Calculated properties

When planar-constrained layered-hexagonal Al0.75Sc0.25N:As (As on 4.17% of anion sites) (stress-free, Al36Sc12N46As2 SQS supercell, one configuration) is calculated with HSE06 on r²SCAN+rVV10 geometries (remark: not checked against measurements), the total energy difference with respect to the wurtzite phase is 206.1 meV per formula unit.
We ran r²SCAN+rVV10 on zinc blende ZnO doped with Al on 8.33% of cation sites, charge-compensated by cation vacancies on 4.17% of cation sites (stress-free, Zn42Al4O48 SQS supercell, one configuration) (remark: not checked against measurements) and found that its total energy difference with respect to the wurtzite phase is 22.1 meV per formula unit.
We ran GGA-PBEsol on layered hexagonal (held flat) ZnO with Co on 16.7% of the cation sites (stress-free, one quasi-random Zn40Co8O48 cell) (remark: not checked against measurements; a structure has almost no gap, so the k-mesh may be too coarse) and found that its total energy difference with respect to the wurtzite phase is 126.0 meV per formula unit.
When rock salt ZnO with Li on 25% of the cation sites and Ga on 25% of the cation sites (stress-free, one quasi-random Zn24Li12Ga12O48 cell) is calculated with r²SCAN (remark: the same calculation in r2SCAN+rVV10 missed its lab check), the total energy difference with respect to the wurtzite phase is 43.3 meV per formula unit.